Calculated properties

r2SCAN, from the optical spectrum run on strontium copper germanide (SrCuGe) [P-6m2] finished: plasma energy of the free electrons = 4.77 eV
r2SCAN, from the optical spectrum run on calcium zirconium sulfide (Ca2Zr2S5) [P-3m1] finished: plasma energy of the free electrons = 3.19 eV
r2SCAN, from the optical spectrum run on intermetallic Li2RhPb [F-43m] finished: plasma energy of the free electrons = 6.41 eV
PBEsol, from the optical spectrum run on yttrium copper silicide (Y6Cu5Si7) [P-62m], wavelength: 633, thickness: 10 finished: plasma energy of the free electrons = 2.94 eV
r2SCAN, from the optical spectrum run on intermetallic BaSn3 [P6_3/mmc] finished: plasma energy of the free electrons = 5.25 eV
r2SCAN, from the optical spectrum run on lithium calcium silicide (LiCa2Si3) [Fmmm] finished: plasma energy of the free electrons = 1.86 eV
r2SCAN, from the optical spectrum run on Laves phase Mg2Cu3Si finished: plasma energy of the free electrons = 5.42 eV
r2SCAN, from the optical spectrum run on spinel CuRh2S4 finished: plasma energy of the free electrons = 1.88 eV
PBEsol, from the optical spectrum run on intermetallic Pd4ZnAl3 [Im-3m], wavelength: 633, thickness: 10 finished: plasma energy of the free electrons = 7.78 eV
r2SCAN+D4, from the optical spectrum run on Hf3Te2 [I4/mmm], wavelength: 633, thickness: 10 finished: plasma energy of the free electrons = 3.03 eV
r2SCAN+rVV10, from the optical spectrum run on intermetallic MgPtBi [F-43m] finished: plasma energy of the free electrons = 5.92 eV
r2SCAN+rVV10, from the optical spectrum run on barium copper antimonide (BaCu2Sb2) [P4/nmm] finished: plasma energy of the free electrons = 4.58 eV